DFT results

## AlB4 (P6/mmm, No. 191)
DFT-r2SCAN results
atomic volume: 7.9 Å³ per atom

## PtSe (P4_2/mbc, No. 135)
DFT-HSE06 results
atomic volume: 19.7 Å³ per atom

## Li22BeCl24 (P-42m, No. 111)
DFT-r2SCAN results
atomic volume: 20.5 Å³ per atom

## MgNiO2 (Imma, No. 74)
r2SCAN+U results
atomic volume: 9.2 Å³ per atom

## Mg2ZnV2O8 (Cmce, No. 64)
DFT-HSE06 results
atomic volume: 11.1 Å³ per atom

## Ba4Bi3HgO12 (I41/a)
r2SCAN+rVV10 results
atomic volume: 15.9 Å³ per atom

## Y3SiSe2 (Immm, No. 71)
DFT-r2SCAN results
atomic volume: 24.5 Å³ per atom

## TiGe (Cmcm, No. 63)
DFT-r2SCAN results
atomic volume: 16.0 Å³ per atom

## TiTa3V2C (Fd-3m, No. 227)
DFT-r2SCAN results
atomic volume: 14.6 Å³ per atom

## BeAl2SiN4 (I-4, No. 82)
r2SCAN+rVV10 results
atomic volume: 9.3 Å³ per atom

## Ba3Cu2O5 (Immm, No. 71)
r2SCAN+U results
atomic volume: 16.3 Å³ per atom

## WMo2S6 (Cmcm, No. 63)
HSE06+D3 results
atomic volume: 16.7 Å³ per atom

## Hf2TiIr3Bi2Sb (I-4m2)
DFT-r2SCAN results
atomic volume: 21.1 Å³ per atom

## TlAu2ScCl6 (C2/m, No. 12)
HSEsol results
atomic volume: 31.9 Å³ per atom

## BiPo2Te2 (R-3m, No. 166)
rev-vdW-DF2 results
atomic volume: 35.0 Å³ per atom

## Sr3PbTe4 (R-3m, No. 166)
r2SCAN+rVV10 results
atomic volume: 36.4 Å³ per atom